Simulation summary

| Formula | Symmetry | Case | Functional | Volume [Å³/atom] |
|---|---|---|---|---|
| TiMo4 | C2/m | +1% biaxial strain in the (010) plane | SevenNet-l3i5 (machine-learned potential) | 16.0 |
| Pd5Li | Cmmm | - | GGA-PBEsol | 14.1 |
| RhCo6Pt | P-6m2 | - | GGA-PBEsol | 11.5 |
| Sc4TeS2 | Cmcm | - | GGA-PBEsol | 19.7 |
| Co3Ag4Cu | P2/m | +1% biaxial strain in the (001) plane | EAM (force field) | 14.6 |
| Mg2Cd3S3Se2 | Imm2 | - | GGA-PBEsol | 25.2 |
| Fe4Co4N | I4/mmm | - | GGA-PBEsol | 10.4 |
| VNO2F6 | Cmmm | - | PET-OMAD-S+D3(BJ) (machine-learned potential) | 12.9 |